First-principles data

Calculations on Ga2CuIr (Cmme) with r2SCAN yield a formation energy of -0.37 eV per atom.
Calculations on Hf3Se (Cmcm) with r2SCAN+rVV10 yield a formation energy of -0.67 eV per atom.
With r2SCAN+rVV10, we obtain for In9Co2K (P6/mmm) a formation energy of -0.11 eV per atom.
Calculations on K2Ca(SeO3)2 (R-3) with r2SCAN+rVV10 yield a formation energy of -1.85 eV per atom.
With r2SCAN, we obtain for MgLa8SrSi6O26 (P3) a formation energy of -3.52 eV per atom.
With r2SCAN, we obtain for TiY4N4 (R-3m) a formation energy of -1.61 eV per atom.
Calculations on Mn3Li2O7 (P-1) with r2SCAN yield a formation energy of -2.13 eV per atom.
Calculations on V3HfO9 (Cc) with r2SCAN+U yield a formation energy of -2.69 eV per atom.